The (110) surface of FrPbSb (space group C2/m) (8.6 Å film) was studied in optB86b-vdW, where its IP equals 3.65 eV. A film with its surfaces parallel to the (001) planes of Br1 Sb1 Sr2 (~10 Å thick ({100} of the parent cubic lattice)) was studied in MS-B86bl, where its IP equals 3.67 eV.